Simulation summary

the gas-phase silylation Ta(CH3)3Cl2 + SiH4 → Ta(SiH3)(CH3)3Cl + HCl
functional: PBE0-D3(BJ)//ωB97X-D3(BJ)
remark: not checked against measurements
ΔH‡(298 K) relative to separated reactants on the singlet surface: 169.8 kJ mol⁻¹

zinc blende indium monophosphide, indium–phosphorus divacancy (v_In–v_P), charge +1, spin 1/2, about Cs symmetry, nucleus: P with 4 In at 2.56 Å, 4.09 Å from the atom with the most spin, mean of 2 alike
functional: r2SCAN on HSE06 geometries
integrated spin magnetization in the atom's Voronoi volume: 0.046 electrons

clean W(110), reaction HfCp(OMe)3 → C8H13HfO3* + H* (by C-H scission; HfCp(OMe)3 = (cyclopentadienyl)trimethoxohafnium) at a full inhibitor layer of (dimethylamino)trimethylsilane (bound by SiMe3(NMe2) → SiC5H14N* + ½ H2; 2.0 per nm²), less one molecule per cell,, A = 1.48 nm², P = 10 Pa
functional: transition-state theory on optB88-vdW//r2SCAN+rVV10
remark: not checked against measurements; other bonds change too; with estimated vibrations
decadic logarithm of the reverse reaction rate constant, k in s⁻¹, at 250 °C: -8.2

HCOOH on an initially clean (100) surface of MgO, coverage 0.71 per nm², reacted: split into CHO2 (on Mg) and H (on O), 1 O-H bond opened
functional: rev-vdW-DF2//r2SCAN+rVV10
remark: other products may be lower
reaction energy for chemisorption from the gas, with reaction at the surface (negative = exothermic): -1.37 eV

the reaction Mo(HN(CH3)2)N* → MoN* + HN(CH3)2* on Mo/N-terminated β-Mo2N(001)
functional: rev-vdW-DF2
remark: this method missed its lab check; the program warned about an electronic state
transition-state energy relative to the adsorbed reactant: 1.14 eV

the reaction CH2NH2* → CH2* + NH2* on Al/Co-terminated CoAl(110)
functional: harmonic transition-state theory on optB88-vdW//rev-vdW-DF2
remark: the same calculation in rev-vdW-DF2 missed its lab check on barriers
log10(kf/s⁻¹) at 200 °C: 7.4
log10(kf/s⁻¹) at 300 °C: 8.5
log10(kf/s⁻¹) at 400 °C: 9.3
log10 of the reverse rate coefficient in s⁻¹ per surface site at 300 °C, for unit coverages of the reacting species: 4.1

carbon (space group Fd-3m), Si in an interstitial position (Siᵢ), defect conc. 1E20/cm³, zero charge, 2 unpaired e⁻, temp. 300 K, relaxation-time approx.
functional: r2SCAN + T-matrix and Boltzmann transport
remark: this method missed its lab check; leaves out scattering by the defect's spin or reorientation
phonon frequency at 50% thermal conductivity accumulation: 4.7 THz
phonon MFP at 50% thermal conductivity accumulation: 1900 nm

the gas-phase reaction Ag(NMe2) → AgH + MeN=CH2
functional: transition-state theory on ωB97M-V//PBE0-D3(BJ)
remark: not checked against measurements
log10 of the high-pressure-limit rate constant in s⁻¹ at 200 °C: -2.0
log10 of the high-pressure-limit rate constant in s⁻¹ at 300 °C: 0.8
log10 of the high-pressure-limit rate constant in s⁻¹ at 400 °C: 2.7

dissociative electron attachment to gas-phase CuCl(NH₂) yielding Cu(NH₂)⁻ + Cl
functional: B2GP-PLYP-D3(BJ)//ωB97X-D3(BJ)
remark: not checked against measurements; the double hybrid and the other functionals disagree
0 K thermochemical threshold energy: 1.94 eV

amorphous Al₂O₃ surface bearing 7.2 OH groups per nm², dimethylbis(methylcyclopentadienyl)hafnium adsorbed, lateral cell area: 2.22 nm²
functional: transition-state theory on HSE06-D3(BJ)//r2SCAN+rVV10
remark: not checked against measurements; includes a surface proton's move; one patch of a glass that a learned potential made; the slab has a lower form
Arrhenius activation energy for molecular desorption (250 °C): 1.11 eV
log10 k_des (k_des in s⁻¹) for desorption of the intact molecule at 150 °C: 4.8
log10 k_des (k_des in s⁻¹) for desorption of the intact molecule at 250 °C: 7.3
log10 k_des (k_des in s⁻¹) for desorption of the intact molecule at 350 °C: 9.0
log10 k_des (k_des in s⁻¹) for desorption of the intact molecule at 450 °C: 10.2

reaction Al(iPr-amd)(CH3)2* → Al(CH3)2* + iPr-amd* on Cu(111), iPr-amd: N,N'-diisopropylacetamidinate
functional: RPBE//rev-vdW-DF2
apparent activation energy relative to the gas-phase reactant: 2.31 eV

the gas-phase dissociative electron attachment e⁻ + ReF → Re + F⁻
functional: B2GP-PLYP-D3(BJ)//ωB97X-D3(BJ)
remark: not checked against measurements; includes a large, rough spin-orbit shift; a ground state's spin is unsure
0 K thermochemical threshold energy: 1.06 eV

production of O₂CH⁻ plus Ir(O₂CH)₂ by dissociative attachment of a free electron to vapor-phase Ir(O₂CH)₃
functional: r2SCAN-D4//ωB97X-D3(BJ)
remark: not checked against measurements
0 K thermochemical threshold energy: 0.09 eV

Si(100)-(2×1) fully terminated by H–Si–Si–OH dimers, all oriented the same way along the row, reaction O-H* + AlCl3 → O-AlCl2* + HCl (first ligand exchange), periodic cell with a 1.18 nm² cross section
functional: HSE06-D3(BJ)//r2SCAN+rVV10
remark: its k-points omit Γ, so the gap may be too wide
lowest unoccupied orbital energy of the slab on the vacuum scale after the step, once any gaseous product has left: -4.17 eV

gas-phase dissociation Sn(NEtMe)3 → Sn(NEtMe)2 + NEtMe
functional: PBE0-D3(BJ)//ωB97X-D3(BJ)
remark: not checked against measurements
ΔE_diss(0 K): 0.77 eV

p(2×1)-O/Mo(110) (0.5 ML, threefold hollow), Si atom (in F3Si; bonded to 3 F, and to O of the surface) of reacted SiF4 (split into F3Si (on O) and F (on Mo)), 0.89 nm⁻² coverage
functional: r2SCAN ΔSCF on r2SCAN+rVV10 geometries
remark: not checked against measurements; other products may be lower
silicon 2p3/2 core-electron binding energy shift (ΔCEBE) from Si bonded to 4 F in gaseous SiF₄, after addition of the work function of the surface without adsorbate: -2.68 eV
silicon 2p3/2 chemical shift (initial-state part, relative to silicon bonded to 4 F in SiF₄ vapour, after adding the work function of the surface without adsorbates): -0.14 eV
core-hole screening part of ΔEB(Si 2p3/2) relative to Si coordinated by 4 F in SiF₄(g), with the adsorbate-free work function Φ added: -2.54 eV